crystal  system  theory  remark  result
first transition state in the aqueous cleavage of the Ge-Ge bond of GeH(OH)2-GeH3 (a cluster model of germanium) by OH⁻  3 further explicit waters, etchant at 1 mol/L, associative path; at this point: Ge-O forms  ωB97M-V/SMD//B3LYP-D4  -  Ge-Ge Wiberg bond order (bond to the leaving group) 0.94; intrinsic atomic orbital charge on the central Ge 1.04 e; intrinsic atomic orbital charge on the leaving Ge 0.25 e; Ge-O Wiberg bond order (forming bond) 0.05
the transition state in the aqueous cleavage of the Ge-Ge bond of GeH2(GeH3)-GeH3 (a cluster model of germanium) by HF2⁻  3 further explicit waters, etchant at 1 mol/L, direct path with no adduct; at this point: Ge-F forms, Ge-Ge breaks and H transfer  ωB97M-V/SMD//B3LYP-D4  -  Ge-Ge Wiberg bond order (bond to the leaving group) 0.49; intrinsic atomic orbital charge on the central Ge 0.52 e; intrinsic atomic orbital charge on the leaving Ge -0.16 e; Ge-F Wiberg bond order (forming bond) 0.35
second transition state in the aqueous cleavage of the Ge-Ge bond of GeH2F-GeH3 (a cluster model of germanium) by HF2⁻  3 further explicit waters, etchant at 1 mol/L, associative path; at this point: Ge-F forms, Ge-Ge breaks and H transfer  ωB97M-V/SMD//B3LYP-D4  -  Ge-Ge Wiberg bond order (bond to the leaving group) 0.04; intrinsic atomic orbital charge on the central Ge 1.28 e; intrinsic atomic orbital charge on the leaving Ge -0.38 e; Ge-F Wiberg bond order (forming bond) 0.15
the first intermediate in the aqueous cleavage of the Ge-Ge bond of GeF3-GeH3 (a cluster model of germanium) by F⁻  3 further explicit waters, etchant at 1 mol/L, associative path; at this point: adduct  ωB97M-V/SMD//B3LYP-D4  -  Ge-Ge Wiberg bond order (bond to the leaving group) 0.90; intrinsic atomic orbital charge on the central Ge 1.48 e; intrinsic atomic orbital charge on the leaving Ge 0.27 e
first intermediate in the aqueous cleavage of the Ge-Ge bond of Ge(GeH3)F2-GeH3 (a cluster model of germanium) by HF2⁻  3 further explicit waters, etchant at 1 mol/L, associative path; at this point: adduct  ωB97M-V/SMD//B3LYP-D4  -  Ge-Ge Wiberg bond order (bond to the leaving group) 0.93; intrinsic atomic orbital charge on the central Ge 1.02 e; intrinsic atomic orbital charge on the leaving Ge 0.25 e
second transition state in the aqueous cleavage of the Ge-Ge bond of Ge(GeH3)(OH)2-GeH3 (a cluster model of germanium) by water (helped by NH3)  3 further explicit waters, etchant at 1 mol/L, associative path; at this point: Ge-Ge breaks  ωB97M-V/SMD//B3LYP-D4  -  Ge-Ge Wiberg bond order (bond to the leaving group) 0.21; intrinsic atomic orbital charge on the central Ge 1.26 e; intrinsic atomic orbital charge on the leaving Ge -0.35 e
first transition state in the aqueous oxidation of the Ge-Ge bond of GeH2(OH)-GeH3 (a cluster model of germanium) by peracetic acid  3 further explicit waters, etchant at 1 mol/L, multistep oxidation; at this point: Ge-O forms and 4 H transfers  ωB97M-V/SMD//B3LYP-D4  -  Ge-Ge Wiberg bond order (bond to the leaving group) 0.96; intrinsic atomic orbital charge on the central Ge 0.67 e; intrinsic atomic orbital charge on the leaving Ge 0.24 e; Ge-O Wiberg bond order (forming bond) 0.28
first intermediate in the aqueous cleavage of the Ge-Ge bond of GeH(GeH3)F-GeH3 (a cluster model of germanium) by HF2⁻  3 further explicit waters, etchant at 1 mol/L, associative path; at this point: adduct  ωB97M-V/SMD//B3LYP-D4  -  Ge-Ge Wiberg bond order (bond to the leaving group) 0.97; intrinsic atomic orbital charge on the central Ge 0.61 e; intrinsic atomic orbital charge on the leaving Ge 0.27 e
third transition state in the aqueous cleavage of the Ge-Ge bond of GeHF2-GeH3 (a cluster model of germanium) by HF2⁻  3 further explicit waters, etchant at 1 mol/L, associative path; at this point: Ge-Ge breaks  ωB97M-V/SMD//B3LYP-D4  -  Ge-Ge Wiberg bond order (bond to the leaving group) 0.20; intrinsic atomic orbital charge on the central Ge 1.56 e; intrinsic atomic orbital charge on the leaving Ge -0.32 e
aqueous-phase Ge(SiH₃)₂(OH)-GeH₃  reactant, before attack at the bond written as a dash  ωB97M-V/SMD//B3LYP-D4  -  Ge-Ge Wiberg bond order (bond to the leaving group) 0.95; intrinsic atomic orbital charge on the central Ge 0.37 e; intrinsic atomic orbital charge on the leaving Ge 0.27 e; HOMO energy -9.115 eV; LUMO energy (may be a diffuse state) 0.834 eV
the first transition state in the aqueous cleavage of the Ge-Ge bond of Ge(SiH3)2(OH)-GeH3 (a cluster model of SiGe) by water  3 further explicit waters, in pure water, associative path; at this point: Ge-O forms and H transfer  ωB97M-V/SMD//B3LYP-D4  -  Ge-Ge Wiberg bond order (bond to the leaving group) 0.78; intrinsic atomic orbital charge on the central Ge 0.52 e; intrinsic atomic orbital charge on the leaving Ge 0.06 e; Ge-O Wiberg bond order (forming bond) 0.52
first transition state in the aqueous cleavage of the Ge-Ge bond of Ge(GeH3)(OH)2-GeH3 (a cluster model of germanium) by H3PO4  3 further explicit waters, etchant at 1 mol/L, associative path; at this point: Ge-O forms and H transfer  ωB97M-V/SMD//B3LYP-D4  -  Ge-Ge Wiberg bond order (bond to the leaving group) 0.93; intrinsic atomic orbital charge on the central Ge 0.95 e; intrinsic atomic orbital charge on the leaving Ge 0.24 e; Ge-O Wiberg bond order (forming bond) 0.42
transition state in the aqueous cleavage of the Ge-Ge bond of GeH2(GeH3)-GeH3 (a cluster model of germanium) by HF with acetic acid  3 further explicit waters, etchant at 1 mol/L, its parts already together, direct path with no adduct; at this point: Ge-F forms, Ge-Ge breaks and 2 H transfers  ωB97M-V/SMD//B3LYP-D4  -  Ge-Ge Wiberg bond order (bond to the leaving group) 0.08; intrinsic atomic orbital charge on the central Ge 0.70 e; intrinsic atomic orbital charge on the leaving Ge -0.22 e; Ge-F Wiberg bond order (forming bond) 0.53
the first transition state in the aqueous cleavage of the Ge-Ge bond of Ge(GeH3)F2-GeH3 (a cluster model of germanium) by HF  3 further explicit waters, etchant at 1 mol/L, direct path with no adduct; at this point: Ge-F forms, Ge-Ge breaks and 2 H transfers  ωB97M-V/SMD//B3LYP-D4  the vibrations don't confirm a saddle  Ge-Ge Wiberg bond order (bond to the leaving group) 0.06; intrinsic atomic orbital charge on the central Ge 1.45 e; intrinsic atomic orbital charge on the leaving Ge -0.35 e; Ge-F Wiberg bond order (forming bond) 0.61
transition state in the aqueous cleavage of the Ge-Ge bond of Ge(GeH3)(SiH3)(OH)-GeH3 (a cluster model of SiGe) by water  3 further explicit waters, in pure water, direct path with no adduct; at this point: Ge-O forms, Ge-Ge breaks and H transfer  ωB97M-V/SMD//B3LYP-D4  -  Ge-Ge Wiberg bond order (bond to the leaving group) 0.17; intrinsic atomic orbital charge on the central Ge 0.80 e; intrinsic atomic orbital charge on the leaving Ge -0.36 e; Ge-O Wiberg bond order (forming bond) 0.52
second transition state in the aqueous cleavage of the Ge-Ge bond of Ge(GeH3)(OH)2-GeH3 (a cluster model of germanium) by two HF  3 further explicit waters, etchant at 1 mol/L, its parts already together, associative path; at this point: Ge-Ge breaks and 3 H transfers  ωB97M-V/SMD//B3LYP-D4  -  Ge-Ge Wiberg bond order (bond to the leaving group) 0.25; intrinsic atomic orbital charge on the central Ge 1.28 e; intrinsic atomic orbital charge on the leaving Ge -0.28 e